Simulation summary

r²SCAN run on SrAu2 (Imma) finished: shear modulus = 20.5 GPa, Young's modulus = 55.0 GPa, Poisson ratio = 0.34, density = 10.8 g/cm³, hydrostatic bulk modulus = 53.1 GPa, universal anisotropy index = 0.62
r²SCAN+rVV10 run on Sn4Te3S (R-3m) finished: shear modulus = 31.1 GPa, Young's modulus = 77.1 GPa, Poisson ratio = 0.24, density = 6.24 g/cm³, hydrostatic bulk modulus = 49.5 GPa, universal anisotropy index = 2.2
r²SCAN+rVV10 run on K3AlAs2 (P-1) finished: shear modulus = 9.6 GPa, Young's modulus = 24.7 GPa, Poisson ratio = 0.29, density = 2.64 g/cm³, hydrostatic bulk modulus = 19.3 GPa, universal anisotropy index = 0.95
r²SCAN run on Ni4Ir3 (I4/mmm) finished: shear modulus = 135 GPa, Young's modulus = 345 GPa, Poisson ratio = 0.28, density = 15.6 g/cm³, hydrostatic bulk modulus = 254 GPa, universal anisotropy index = 0.64